According to optB88-vdW, a BaIrPtGa₂(1 0 0) slab in P4/nmm (10.9 Å film) has a density of states within about 0.2 eV of the Fermi level of 0.474 states/eV per atom.
According to LDA, ReB2-type ruthenium diboride in P6₃/mmc has a density of states within about 0.2 eV of the Fermi level of 0.378 states/eV per atom.